{"formula": "Pt3AgZn2", "sg": "P4/mmm", "xc": "r²SCAN", "N(E) within ~0.4 eV of E_F [states/eV per atom]": 0.278}
{"formula": "MgScZr2C", "sg": "P4/mmm", "xc": "GGA-PBEsol", "N(E) within ~0.4 eV of E_F [states/eV per atom]": 0.736}
{"formula": "SnGe", "sg": "Cm", "case": "neutral Ge vacancy (next to 1 Ge and 3 Sn), 36-atom cell, Sn-rich", "xc": "LDA", "remark": "doubtful: it includes the strain energy of another functional's geometry", "formation energy [eV]": 1.80}
{"formula": "Mg2Cd3STe4", "sg": "R3m", "case": "(11-20) surface, 8.9 Å film", "xc": "HSE", "E_surf [J/m2]": 0.23}
{"formula": "BaNi2As2O8", "sg": "R-3", "xc": "GW (G0W0 from r²SCAN)", "calculated widest DOS gap near the Fermi level E_F [eV]": 4.559, "calculated E_LUMO − E_HOMO [eV]": 4.559}
{"formula": "Pt5Au4(100) surface", "sg": "I4/mmm", "case": "8.5 Å slab", "xc": "r²SCAN+SOC", "N(E) within ~0.2 eV of E_F [states/eV per atom]": 0.973}
{"formula": "ordered InP0.5As0.375Sb0.125", "sg": "P3m1", "case": "selenium-on-arsenic substitution (Se_As) (site 3 of 3), 1 out of 9", "xc": "LDA", "calculated E_LUMO − E_HOMO [eV]": 0.000}
{"formula": "In4GaAlN6", "sg": "P3", "case": "neutral vacant nitrogen site (Va_N) (next to 1 Ga and 3 In), supercell of 36 atoms", "xc": "LDA", "calculated widest DOS gap near the Fermi level E_F [eV]": 1.272, "calculated E_LUMO − E_HOMO [eV]": 0.000}
{"formula": "Sc3Zr", "sg": "Pmmn", "xc": "MACE-MPA-0 (machine-learned potential)", "V/N [Å³/atom]": 23.4}
{"formula": "Nb4VRu(101) surface", "sg": "P4/mmm", "case": "9.0 Å slab", "xc": "BLYP", "N(E) within ~0.2 eV of E_F [states/eV per atom]": 0.991}
{"formula": "pinchite (Hg5O4Cl2)", "case": "nitrogen-on-oxygen substitution (N_O), 1 out of 16", "xc": "r²SCAN+D3(BJ)-ATM", "ΔE_sub [eV]": 3.41}
{"formula": "Ni2AuIn", "sg": "Fm-3m", "xc": "PBEsol+DMFT", "largest lasting magnetic moment of any d shell in the paramagnetic regime [μ_B]": 0.100, "maximum equal-time d-shell moment [μ_B]": 0.966, "m*/m_band": 1.503}